Task: estimate the r²SCAN with a full core hole result for the mean spectrum of 8 random O atoms in InGaZnO$_4$ with an amorphous structure (quenched structure 5, no defects, broadening of 1 eV, energy axis shifted so the ZnO peak matches experiment) (remark: such values missed their lab check; a learned potential made the glass).
Answer: rising-edge energy at 0.25 Mb in the O K-edge absorption spectrum 532.15 eV, spectral centroid E$_c$ of the oxygen K-edge absorption in the range 528 to 548 eV 538.53 eV, photon energy of the 1st of 2 absorption maxima at the oxygen K edge 534.5 eV and energy position of oxygen K-edge XANES peak 2 of 2 538.1 eV